Q: What does transition-state theory on rev-vdW-DF2//r2SCAN+rVV10 (no better than guessing on published processes) give for the initial uptake of MoOCl4 after the inhibitor pyridine (100 Pa; a layer with a one-molecule gap in each cell wherever it stays) on adsorbate-free TiN(100) paired with non-crystalline SiO2 bearing 4.1 OH per square nanometre (precursor at 10 Pa) (remark: this method missed its lab check on sticking probabilities; first steps on ideal surfaces, not a film's selectivity; one patch of a glass that a learned potential made; the slab has a lower form; this approach missed its lab check on selectivity; uptake on TiN(100) may be too high)?
A: The base-10 logarithm of the TiN(100)-to-SiO2 uptake rate ratio at 250 °C is 2.3 and the base-10 logarithm of the TiN(100)-to-SiO2 uptake rate ratio at 550 °C is 3.2.